Calculated properties

* near-interfacial V_O defect with one F atom added, a-Al2O3 on a-InGaZn4O7, at a depth of 0.1 Å in amorphous Al2O3 from interface 1: HSE (remark: one site in one model; a nearby site is lower; a lower state of another sort isn't counted; a lower structure may be missing; not checked against measurements) binding energy (positive if bound) relative to a free F atom (Fermi level at the VBM of amorphous InGaZn4O7) 3.24 eV, binding energy (positive if bound) relative to a free F atom (Fermi level at mid-gap of amorphous InGaZn4O7) 4.48 eV, binding energy (positive if bound) relative to a free F atom (Fermi level at the CBM of amorphous InGaZn4O7) 5.71 eV
* a-Ta2O5 with an OH site density of 4.7 sites/nm², reaction Ru(tmm)(CO)3 → Ru(tmm)(CO)2* + CO (Ru(tmm)(CO)3 = tricarbonyl(trimethylenemethane)ruthenium), supercell area of 1.27 nm²: HSE06-D3(BJ)//r²SCAN+rVV10 (remark: r2SCAN+rVV10 missed its lab check on barriers; one patch of a glass that a learned potential made; the slab has a lower form) activation barrier (from the adsorbed state) 1.76 eV, transition-state energy (relative to the separated reactants) 0.64 eV
* rutile SnO2(110), hydroxylated with 4.7 terminal OH/nm² and 4.7 bridging OH/nm², reaction (O)2Sn(NMe2)2* + H2O → (O)2Sn(NMe2)(OH)* + HNMe2 (co-reactant's ligand exchange; following O-H* + Sn(NMe2)4 → O-Sn(NMe2)3* + HNMe2 and then O-H* + O-Sn(NMe2)3* → (O)2Sn(NMe2)2* + HNMe2; the grafted Sn is bonded to two O of the surface), surface supercell of 1.29 nm²: transition-state theory on RPBE//r²SCAN+rVV10 (remark: r2SCAN+rVV10 missed its lab check on barriers; a lower path may exist; sensitive to the slab's thickness; the products lie above the transition state; the starting fragment isn't quite the equation's) log10 of the rate of crossing the barrier in s⁻¹ (from the gas at 1 Torr, per free site, 100 °C) -2.4, log10 of the rate of crossing the barrier in s⁻¹ (from the gas at 1 Torr, per free site, 200 °C) -1.6, log10 of the rate of crossing the barrier in s⁻¹ (from the gas at 1 Torr, per free site, 300 °C) -1.1, log10 of the rate of crossing the barrier in s⁻¹ (from the gas at 1 Torr, per free site, 400 °C) -0.7
* bare (100) face of TiN, WCl5 adsorbed on a full inhibitor layer of aniline (bound by aniline → C6H6N* + ½ H2; 4.5 per nm²), less one molecule per cell,, supercell area of 1.78 nm²: transition-state theory on r²SCAN+rVV10 (remark: not checked against measurements; the adsorbed precursor is ionized, so this holds only at about one per cell; with estimated vibrations) Arrhenius activation energy of molecular desorption (400 °C) 0.94 eV, log10 of the prefactor of molecular desorption in s⁻¹ (400 °C) 17.0, log10 of the rate constant of molecular desorption in s⁻¹ (250 °C) 7.8, log10 of the rate constant of molecular desorption in s⁻¹ (400 °C) 9.9, log10 of the rate constant of molecular desorption in s⁻¹ (550 °C) 11.2
* amorphous oxide with a metal composition of In:Ga:Zn = 1:1:2, In atom (bonded to 5 O and 1 H; to 6 O without the defect; 1.99 Å from the defect) at an O vacancy holding one H (charge +1; as H on metal; the missing O was bonded to 2 In and 2 Zn; nearest metals Zn at 1.8 Å, In at 2.1 Å, In at 2.3 Å, Zn at 2.5 Å and In at 3.1 Å): HSE06 on r²SCAN geometries (remark: such values missed their lab check, which had only other elements; a learned potential made the glass; the sign means little, as η is near 1) quadrupole coupling C_Q of ¹¹⁵In -145 MHz
* interstitial Cr inside the layer in free-standing monolayer 2H-WS2: dielectric-dependent range-separated hybrid r²SCAN most stable charge with Fermi level in mid gap 0.00 e, highest stable charge 1 e, lowest stable charge -1 e
* BBB adsorbed on Si-terminated tetragonal WSi2(112): RPBE//rev-vdW-DF2 (remark: the same calculation in rev-vdW-DF2 missed its lab check) formation energy (against BH3(g) and H2(g)) -1.41 eV
* single Ta_Rh defect on a site 4.5 Å under the stepped (211) surface of Rh: rev-vdW-DF2 (remark: this method missed its lab check on pure metals) substitution energy (Ta taken from solid Ta, Rh returned to solid Rh) -1.87 eV